Calculated properties

InGaPSb in R3m, (11-20) surface, 6.4 Å film by DFT (PBE) -> EA 4.65 eV
LaYTa2O8 in P2, No. 3 by SevenNet-l3i5 (machine-learned potential) -> average volume per atom 13.4 Å^3/atom
α-quartz GeO2 in P3_121, No. 152, (0001)-oriented surface, 7.7 Å film by PBE+D3(BJ) (remark: doubtful: it includes the strain energy of another functional's geometry) -> γ_surf 0.93 J m-2
HfThSi2O8 in I-4m2, No. 119, neutral O_i, 36-atom cell by DFT (r2SCAN) -> maximum host-atom displacement 0.699 Å
Al2B2As3Sb in Cm, (010) surface, 7.4 Å film by DFT (PBEsol) -> γ_surf 0.68 J m-2
ordered AlP0.125As0.875 in Cm, No. 8 by DFT (PBE) -> directional harmonic mean hole mass ⟨1/mh*⟩⁻¹ 0.244 m_0
ordered Ba0.5Sr0.5TiO3 in Fm-3m, No. 225 by DFT (r2SCAN) (remark: doubtful: it includes the strain energy of another functional's geometry) -> ΔE_mix vs. I4/mcm SrTiO3 and I4/mcm BaTiO3 8.912 meV/atom
Ni2Cu in P-3m1, No. 164, (11-20)-oriented surface, 6.3 Å film by DFT (PBE) -> density of states N(E) averaged over approximately EF ± 0.2 eV 1.414 states/eV per atom, spin polarisation near the Fermi level -71.94 %, maximum site-projected spin moment 0.692 μ_B
YSc2InN4 in I4/mmm, No. 139, neutral V_Y, 32-atom cell by WC (remark: doubtful: the moment doesn't fit the electron count, so bands are partly filled on this k-mesh) -> total magnetization of the cell 1.986 μ_B, maximum site-projected spin moment 0.390 μ_B
ordered CdS0.2Se0.8 in Imm2, No. 44 by Stillinger-Weber (force field) -> softest optical mode frequency at q = 0 (negative if unstable) 63.74 cm^-1
RbO3Br in R3m, No. 160, (11-20)-oriented surface, 9.2 Å film by PBE0@PBE -> calculated bandgap energy 6.58 eV
Al2GaAs3 in I-4m2, No. 119 by PET-MAD-S 1.6 (machine-learned potential) -> average volume per atom 22.9 Å^3/atom
ordered NbAs0.25P0.75 in Pmm2, No. 25, Zr_Nb (site 3 of 4), under -2% of biaxial strain in the (001) plane ({001} on the underlying tetragonal axes), 25% Zr by LAK -> density of states N(E) averaged over approximately EF ± 0.4 eV 0.497 states/eV per atom
Au, (111) slab, about 12 Å thick, with Pt for the outermost Au by DFT-LDA (remark: doubtful) -> density of states N(E) averaged over approximately EF ± 0.2 eV 0.564 states/eV per atom
In3GaSe4 in Pm, sheet, 1 layer by DFT-LDA (remark: doubtful) -> ionization potential (IP) 6.23 eV
TiIrO4 in Cmmm, No. 65, neutral V_O (next to 1 Ir and 2 Ti), 24-atom cell by DFT-LDA -> density of states N(E) averaged over approximately EF ± 0.4 eV 0.432 states/eV per atom
TiMo3N4 in P-6m2 by DFT (PBE) -> heat of formation -0.70 eV/atom
ordered Ta0.75Nb0.25As0.75P0.25 in C2, No. 5, Ti_Nb, 1 in 4 by DFT (r2SCAN) (remark: doubtful: it includes the strain energy of another functional's geometry) -> ΔE_sub -0.17 eV
L21 Co2FeAl, (110)-oriented surface, 4.0 Å film by DFT (PBEsol) -> density of states N(E) averaged over approximately EF ± 0.2 eV 1.017 states/eV per atom, spin polarisation near the Fermi level -50.34 %, maximum site-projected spin moment 2.589 μ_B
GaAl2PAs2 in P3m1, No. 156, (11-20)-oriented surface, 7.9 Å film by HSE06@PBE -> EA 3.96 eV
W in Pm-3n, (111) surface, 4.0 Å film by DFT (PBEsol) -> ⟨dNN⟩ 2.562 Å, z_max − z_min of the slab's atomic positions 2.309 Å, minimum atomic pair distance r_min 2.524 Å
SiO2, (110) slab, about 12 Å thick by PBE+D3(BJ) -> ionization potential (IP) 8.10 eV
CsBSe3 in P2_1/c, No. 14, (001)-oriented surface, 11.8 Å film by PET-OMAD-S (machine-learned potential) -> γ_surf 0.28 J m-2
Pb2SSe in R-3m, (11-20) surface, 4.2 Å film by DFT-LDA -> ionization potential (IP) 5.03 eV
WTi3Se5Te2S in P3m1, No. 156 by DFT (PBE) (remark: doubtful: it includes the strain energy of another functional's geometry) -> ΔE_mix vs. P3m1 WTi3Se5Te3 and P3m1 WTi3Se5S3 12.95 meV/atom
ZnTe in I-4m2, No. 119, neutral Zn_Te, under +1.2% of biaxial strain in the (001) plane, 32-atom cell, Te-rich by PET-OMat-S+D3(BJ) (machine-learned potential) -> E_form 4.25 eV
ordered HfMo0.5W0.5O5 in Cm, No. 8, neutral V_O (site 7 of 8), 28-atom cell, from the pure elements by DFT (PBEsol) -> E_form 3.27 eV
Al3As2Sb in Imm2, (100) surface, 8.3 Å film by DFT-LDA -> calculated Eg^dir 1.220 eV
Sn2Ge2Se3Te in Pm, sheet, 1 layer by DFT (PBEsol) (remark: doubtful) -> ionization potential (IP) 4.28 eV
ordered AgCl0.6I0.2Br0.2 in Imm2, No. 44 by GFN1-xTB (tight binding) (remark: doubtful) -> directional harmonic mean hole mass ⟨1/mh*⟩⁻¹ 0.934 m_0
Hf2Zr2TeSe3S4, sheet by DFT (PBE) -> EA 5.07 eV
NiCu3 in Pmmm, No. 47, (110)-oriented surface, 4.1 Å film by DFT (PBEsol) -> E_vac − EF 4.98 eV